rev-vdW-DF2 run on hydroxylated (-111) surface of monoclinic HfO2, with 2.3 terminal and 2.3 bridging OH per square nanometre, ordered monolayer of the silanetriol C8H20O3Si (O-H* + R-Si(OH)3 → O-Si(OH)2R* + H2O, R = octyl), 4.58 molecules per square nanometre, with 2 in the computational cell (remark: not checked against measurements; the silanes aren't cross-linked) finished: reaction energy per molecule (from the uncoated surface and the gas, negative if favourable) = -1.62 eV, reaction energy per area (from the uncoated surface and the gas, negative if favourable) = -7.4 eV/nm²
r2SCAN-D4//ωB97X-D3(BJ) run on gaseous Sn(MeCp)2, name: bis(methylcyclopentadienyl)tin (remark: not checked against measurements) finished: vertical ionization energy = 7.25 eV, adiabatic ionization energy (the cation is rearranged) = 6.87 eV, adiabatic electron affinity (the anion is rearranged) = 0.44 eV, anion vertical detachment energy (the anion is rearranged) = 1.43 eV
DFT-HSE06 run on AlN, Si-vacancy pair (Si_{Al}–V_{Al}), charge -1, spin 1/2, about C1 symmetry, nucleus: Al with 4 N at 1.87 to 1.90 Å, 1.87 Å from the atom with the most spin, the lower in isotropic coupling's size of 2 such (remark: the isotropic part lacks core polarization) finished: principal ²⁷Al hyperfine value (smallest in size) = -26.0 MHz, principal ²⁷Al hyperfine value (middle in size) = -29.5 MHz, principal ²⁷Al hyperfine value (largest in size) = -30.1 MHz
r2SCAN+rVV10 run on α-cristobalite SiO2(101) with 4.9 single silanols per nm², C atom (in C6H13O3V; bonded to O and 2 C) of the adsorbed product of the step O-VO(OiPr)2* + H → O-VO(OiPr)(OCMe2)* + H2 (earlier: VO(OiPr)3 binds at O-H and loses OiPr as iPrOH), coverage 0.61 per nm² (remark: the product may have lower forms) finished: bond length C-O = 1.23 Å, bond length C-C = 1.49 Å, height above the adsorbate-free surface's top heavy atom = 2.0 Å